DFT results

We ran HSE06-D3(BJ)//r2SCAN+rVV10 on the reaction SiH4(g) → SiH3* + H* (dissociative adsorption) at the two atoms of one dimer (bare Si and bare Si) on bare Si(001)-(2×1) surface, biaxial strain −3.0% (2.22 nm² cell) (remark: r2SCAN+rVV10 missed its lab check on barriers) and found that its Ea from the adsorbed state is 0.34 eV, its saddle-point energy relative to the separated reactants is -0.19 eV and its activation energy of the reverse reaction is 2.10 eV.

We ran HSE06-D3(BJ)//r2SCAN+rVV10 with a ωB97M-V cluster correction on the etch step (*O)2SiF2 + PF3(g) → (*O)SiF3 + *OPF2 (PF3 breaking the Si-O back bond; once the site has reacted with 1 HF) on amorphous SiO2 with 4.1 OH per nm² (at the Si that starts bonded to F at 1.57, F at 1.58, O at 1.60 and O at 1.61 Å, whose 1.61 Å bond breaks, 1.45 nm² cell) (remark: r2SCAN+rVV10 missed its lab check on barriers; one patch of a glass that a learned potential made; one site of one small amorphous model; the surface is metastable, as it has a lower form) and found that its Ea (from the adsorbed state) is 2.13 eV, its relative TS energy (separated reactants = 0) is 1.55 eV, its reverse barrier height is 1.79 eV and its overall activation barrier ΔE‡ (largest uphill difference between any state and a subsequent one) is 2.13 eV.